Relaxed structures from a DFT study of interstitial H in amorphous InGaZnO4 (cooled at 270 K/ps)

They can include metastable forms and reference structures, such as a clean host or a free molecule. Learned potentials proposed many of the starting structures, and made any amorphous part.

A periodic cell (Ga24HIn24O96Zn24, charge +1), relaxed in r2SCAN:
169
Lattice="12.9061 0 0 0 12.9061 0 0 0 12.9061" pbc="T T T"
Zn 2.846 2.995 0.194
O 2.517 7.301 0.274
Zn 5.557 3.147 0.366
Zn 6.368 7.37 0.358
O 4.286 1.593 0.53
O 6.334 12.159 0.651
Ga 10.664 10.456 0.759
O 11.251 12.166 0.842
O 10.009 4.294 0.858
O 7.344 2.812 1.123
O 12.093 6.169 1.062
In 1.222 6.011 1.237
Zn 10.41 2.406 1.318
O 8.91 10.438 1.32
In 7.989 4.785 1.533
O 11.603 9.071 1.466
O 1.567 10.027 1.619
Zn 0.807 2.242 1.709
O 5.042 7.423 1.743
In 3.287 8.596 1.693
O 1.813 4.058 1.791
O 4.05 12.189 2.111
O 9.545 0.939 2.245
In 1.939 12.062 2.318
Ga 4.244 1.235 2.382
Zn 7.697 1.343 2.394
Zn 10.942 5.354 2.365
O 8.239 7.444 2.352
O 12.01 1.933 2.506
Ga 8.257 9.256 2.541
Ga 11.18 0.089 2.61
O 2.272 1.263 2.583
Zn 5.997 11.824 2.579
O 6.569 9.999 2.934
O 12.771 11.992 2.942
O 4.361 3.046 3.006
O 1.536 7.461 2.954
In 0.121 9.037 2.976
O 5.947 0.794 3.237
O 6.589 5.185 3.215
Ga 5.177 6.404 3.228
O 9.196 4.987 3.337
Ga 2.86 4.069 3.359
O 12.232 4.866 3.717
O 3.762 8.867 3.792
O 3.616 5.711 3.919
Ga 7.889 6.531 3.934
O 11.676 7.661 3.947
Zn 5.956 3.469 3.976
O 9.402 9.753 3.979
O 7.731 2.497 4.061
Ga 5.546 9.145 4.204
O 2.183 12.184 4.446
O 6.194 7.433 4.459
Zn 2.061 1.357 4.58
In 12.516 3.008 4.579
O 1.76 3.29 4.565
O 10.634 12.397 4.566
Ga 9.046 3.626 4.669
O 7.551 12.21 4.793
Ga 12.361 6.235 4.886
In 2.643 7.43 4.878
Ga 10.288 8.402 4.87
O 0.459 9.802 4.946
Ga 9.164 11.32 4.977
In 0.029 11.976 5.009
Ga 6.877 1.13 5.211
O 10.541 2.744 5.189
O 9.052 7.112 5.204
O 0.126 1.122 5.462
O 5.363 10.265 5.668
O 5.783 2.745 5.791
O 1.078 6.354 5.793
In 3.708 11.995 5.769
Zn 10.154 0.997 5.857
O 8.348 4.622 6.061
O 5.503 0.098 6.196
O 11.316 6.133 6.408
O 10.996 9.144 6.422
Ga 6.719 11.416 6.41
O 2.773 1.089 6.468
O 8.216 1.346 6.551
O 8.472 10.636 6.605
O 0.184 3.601 6.726
Ga 9.496 5.916 6.718
Ga 12.757 9.74 6.696
Zn 4.477 1.868 6.836
Zn 6.673 3.998 6.998
O 3.276 7.84 6.952
Ga 1.244 5.047 7.103
O 12.813 11.54 7.083
O 5.772 5.67 7.156
O 2.934 10.836 7.211
In 0.967 1.61 7.348
O 10.272 0.004 7.551
In 4.543 9.534 7.645
O 2.911 4.671 7.718
O 8.828 7.299 7.776
Zn 7.007 6.859 7.9
Zn 11.96 7.137 7.936
In 9.537 9.336 7.928
O 5.969 11.011 8.101
Ga 8.73 0.761 8.221
Zn 11.738 3.873 8.214
O 0.369 8.774 8.19
In 4.208 6.346 8.299
O 10.024 4.834 8.411
O 0.122 5.572 8.574
Zn 2.187 8.413 8.647
O 4.306 2.233 8.713
O 5.593 8.051 8.675
O 12.425 2.049 8.778
In 11.908 12.595 8.766
O 7.054 3.491 8.883
Zn 2.332 11.414 8.932
Ga 3.389 3.698 9.241
Ga 8.846 3.682 9.234
O 10.898 8.037 9.234
O 7.293 0.222 9.261
O 9.548 2.011 9.317
O 10.927 10.754 9.321
O 1.214 12.874 9.303
H 1.101 2.731 9.495
O 3.249 9.802 9.562
O 8.416 9.531 9.668
In 5.939 1.726 9.838
Zn 9.507 6.762 9.797
O 2.641 6.885 9.792
Ga 6.124 11.718 9.769
O 7.537 6.442 9.912
O 1.774 3.207 10.032
O 4.531 4.929 10.064
In 12.328 9.396 10.197
In 0.755 6.189 10.428
In 6.824 8.359 10.491
Zn 11.068 2.079 10.553
Ga 9.625 10.47 10.648
O 4.953 12.872 10.69
O 11.738 0.246 10.878
In 6.618 4.855 10.885
O 11.698 3.904 11.019
O 6.007 10.344 10.973
O 8.772 4.109 11.063
Zn 4.202 9.258 11.147
O 0.738 10.721 11.244
In 0.837 0.127 11.433
O 0.068 7.841 11.39
O 6.417 2.789 11.5
O 10.197 6.469 11.619
O 5.082 7.55 11.568
O 8.834 11.796 11.579
Zn 0.533 3.511 11.665
In 3.6 6.081 11.815
O 10.737 9.656 11.92
Ga 10.308 4.694 11.958
O 1.473 5.151 12.041
Zn 8.193 2.459 12.209
Zn 10.243 0.009 12.283
O 9.986 1.89 12.347
O 7.566 8.637 12.472
O 1.133 1.997 12.644
Ga 1.828 10.437 12.674
In 7.396 10.678 12.701
In 11.378 7.694 12.762
O 3.634 10.035 12.822
In 4.409 12.424 12.754
O 4.131 4.354 12.85
O 6.871 5.516 12.896
O 2.159 12.307 12.89

A periodic cell (Ga24HIn24O96Zn24, charge +1), relaxed in HSE06:
169
Lattice="12.9061 0 0 0 12.9061 0 0 0 12.9061" pbc="T T T"
Zn 2.848 2.98 0.184
Zn 5.558 3.162 0.346
O 2.52 7.266 0.285
Zn 6.344 7.352 0.339
O 4.301 1.596 0.53
O 6.308 12.11 0.63
O 10 4.307 0.849
Ga 10.649 10.428 0.77
O 11.213 12.14 0.87
O 7.342 2.828 1.126
O 12.107 6.178 1.059
In 1.222 5.991 1.225
Zn 10.403 2.415 1.313
O 8.894 10.398 1.315
In 7.982 4.79 1.532
O 11.625 9.064 1.463
Zn 0.812 2.227 1.688
O 5.034 7.416 1.744
In 3.277 8.57 1.695
O 1.573 10.03 1.658
O 1.817 4.06 1.782
O 4.045 12.198 2.103
O 9.548 0.956 2.261
In 1.952 12.062 2.331
Ga 4.256 1.233 2.376
Zn 7.7 1.363 2.406
Zn 10.939 5.363 2.356
O 8.233 7.442 2.363
O 12.007 1.964 2.485
Ga 11.175 0.106 2.609
O 2.283 1.258 2.565
Ga 8.239 9.25 2.559
Zn 5.98 11.81 2.559
O 12.791 12.075 2.939
O 4.351 3.03 3.027
O 1.539 7.447 2.954
In 0.127 9.009 2.982
O 6.561 9.995 2.961
O 5.955 0.785 3.221
O 6.586 5.181 3.214
Ga 5.181 6.402 3.226
O 9.183 4.977 3.327
Ga 2.855 4.061 3.351
O 12.208 4.884 3.728
O 3.765 8.83 3.794
O 3.623 5.697 3.913
Ga 7.89 6.524 3.934
Zn 5.95 3.462 3.985
O 11.677 7.669 3.965
O 9.386 9.747 3.993
O 7.726 2.493 4.079
Ga 5.539 9.133 4.219
Zn 2.05 1.358 4.55
In 12.492 3.016 4.531
O 1.729 3.288 4.534
O 6.195 7.424 4.457
O 2.191 12.187 4.451
O 10.625 12.388 4.569
Ga 9.042 3.626 4.67
O 7.551 12.211 4.82
Ga 12.36 6.242 4.898
In 2.661 7.398 4.873
Ga 10.282 8.401 4.879
O 0.401 9.836 4.928
Ga 9.159 11.313 4.989
In 0.02 11.992 4.994
Ga 6.881 1.129 5.229
O 10.536 2.737 5.167
O 9.058 7.099 5.199
O 0.114 1.142 5.412
O 5.361 10.25 5.68
O 5.791 2.739 5.803
O 1.084 6.363 5.79
In 3.691 12.007 5.784
Zn 10.154 0.993 5.864
O 8.363 4.622 6.067
O 5.482 0.093 6.181
O 11.319 6.165 6.416
O 10.978 9.157 6.428
Ga 6.712 11.409 6.407
O 2.752 1.116 6.458
O 8.219 1.331 6.566
O 8.468 10.633 6.616
O 0.169 3.645 6.707
Ga 9.507 5.915 6.726
Ga 12.73 9.772 6.692
Zn 4.475 1.858 6.836
O 3.291 7.841 6.941
Zn 6.677 4.005 7.002
Ga 1.239 5.072 7.116
O 12.808 11.568 7.063
O 5.773 5.673 7.177
O 2.954 10.845 7.221
In 0.944 1.688 7.255
O 10.291 0.022 7.577
O 2.902 4.684 7.729
In 4.551 9.544 7.652
O 8.831 7.298 7.771
Zn 7.008 6.87 7.91
Zn 11.96 7.157 7.949
In 9.527 9.331 7.929
O 5.964 11.033 8.1
Ga 8.744 0.764 8.233
Zn 11.756 3.866 8.241
O 0.364 8.806 8.181
In 4.211 6.357 8.298
O 10.039 4.828 8.404
O 0.13 5.592 8.588
Zn 2.188 8.422 8.609
O 12.474 2.016 8.737
O 4.343 2.251 8.708
O 5.593 8.062 8.67
In 11.939 12.617 8.774
O 7.072 3.505 8.888
Zn 2.343 11.411 8.941
Ga 3.411 3.704 9.232
Ga 8.859 3.694 9.234
O 10.895 8.064 9.236
O 7.302 0.232 9.273
O 9.559 2.027 9.311
O 10.948 10.773 9.342
O 1.199 12.813 9.375
H 1.191 2.624 9.501
O 3.25 9.793 9.554
O 8.431 9.513 9.674
In 5.954 1.732 9.838
Zn 9.504 6.8 9.819
O 2.652 6.899 9.771
Ga 6.125 11.729 9.771
O 7.538 6.46 9.922
O 1.813 3.172 10.018
O 4.538 4.939 10.058
In 12.33 9.413 10.201
In 0.789 6.222 10.419
In 6.81 8.368 10.486
Zn 11.027 2.063 10.597
Ga 9.639 10.456 10.648
O 4.967 12.885 10.696
O 11.739 0.258 10.894
In 6.627 4.864 10.87
O 11.687 3.87 11.026
O 6.005 10.344 10.956
O 8.779 4.12 11.059
Zn 4.192 9.254 11.15
O 0.701 10.702 11.318
O 0.066 7.848 11.366
In 0.825 0.092 11.459
O 6.417 2.808 11.482
Zn 0.551 3.503 11.614
O 10.229 6.47 11.62
O 5.071 7.537 11.553
O 8.836 11.764 11.586
In 3.604 6.071 11.814
O 10.73 9.638 11.931
Ga 10.315 4.699 11.952
O 1.472 5.151 12.006
Zn 8.183 2.486 12.215
Zn 10.238 12.896 12.296
O 9.955 1.868 12.363
O 7.533 8.631 12.457
O 1.134 1.992 12.626
Ga 1.825 10.428 12.71
In 7.396 10.659 12.689
O 4.119 4.35 12.834
In 11.407 7.696 12.754
O 3.608 9.983 12.838
In 4.407 12.447 12.75
O 6.868 5.497 12.889
O 2.179 12.296 12.89
